Calculated properties

NbTiSi2As2 [P4mm, No. 99] by revTPSS (remark: doubtful: it includes the strain energy of another functional's geometry) → heat of formation -0.7 eV atom⁻¹
VNiF6 [R-3, No. 148] by GGA-PBEsol (remark: not the ground state) → heat of formation -2.4 eV atom⁻¹
iron telluride (FeTe) [Cmcm, No. 63], constrained to the VTe lattice by LDA → net spin moment 0.0 μB/atom
KNaBeGeCl6 [R3], +2% biaxial strain in the (0001) plane by HSE06 → theoretical band gap E_g 5.3 eV
PdCr2S6 [P-31m, No. 162], at 2 gigapascals by r²SCAN → DOS within ~0.2 eV of E_F 0.415 states/eV per atom, spin polarization near E_F 62.50 %, largest on-site spin moment 2.415 Bohr magnetons
Hf4BC3 [Pm-3m, No. 221] by r²SCAN → cell volume per atom 13 A^3/atom
Sn6CuAu3Ni2 [P-31c, No. 163], at 4 gigapascals by r²SCAN → cell length a 7.103 Å, cell parameter along the c axis 10.54 Å, ρ 10.71 g/cc, average nearest-neighbor distance 2.601 Å, minimum first-shell coordination distance d_min of Sn 2.597 Å, longest Sn–neighbour distance in the first coordination sphere 2.828 Å
UBC [Cmcm], +2.4% biaxial strain in the (001) plane, other dimensions held by GGA-PBEsol → DOS within ~0.2 eV of E_F 1.269 states/eV per atom, energy relative to the unstrained structure 23.77 meV per atom, mean biaxial stress (tension positive) 12.79 GPa
In2Ni3Te2 [C2/m, No. 12], +1.5% equibiaxial strain in (100) by PET-OMAD-S (machine-learned potential) → energy relative to the unstrained structure 2.507 meV per atom, mean biaxial stress (tension positive) 1.426 GPa
Rh2Sr2GeSi [P4mm, No. 99], -3% (001) biaxial strain, out-of-plane dimension fixed by MS2 → DOS within ~0.2 eV of E_F 0.498 states/eV per atom
CuInCs4As2 [C2/m, No. 12] by GGA-PBEsol → cell volume per atom 35 A^3/atom
Al5Cu2AgNi2 [C2/m, No. 12], +1.2% equibiaxial strain in (010) by SevenNet-0 (machine-learned potential) → cell volume per atom 15 A^3/atom